Computed values

formula  system  theory  remark  result
Cl-substituted hydroxylated α-Al2O3(0001), initially 15.3 bridging OH per nm², with 15.3 per nm² of them replaced by Cl  1.37 nm² supercell  r2SCAN+rVV10  a rebuilt layer, which a real surface needn't reach; from a provisional projection  mean Cl-Al ICOHP (added Cl bonded to 2 Al) -4.55 eV; mean Cl-Al bond order ICOBI (added Cl bonded to 2 Al) 0.51
AlN(10-10), with one NH2 on each top Al and one H on each top N, after replacing 4.3 NH2 per nm² by Cl  0.93 nm² supercell  r2SCAN+rVV10  from a provisional projection  mean Cl-Al ICOHP (added Cl bonded to 1 Al) -6.65 eV; mean Cl-Al bond order ICOBI (added Cl bonded to 1 Al) 0.75
Cl adsorbed on clean Al(100), coverage 6.3 nm⁻²  1.27 nm² supercell  r2SCAN+rVV10  a rebuilt layer, which a real surface needn't reach; from a provisional projection  mean Cl-Al ICOHP (added Cl bonded to 1 Al) -7.24 eV; mean Cl-Al bond order ICOBI (added Cl bonded to 1 Al) 0.93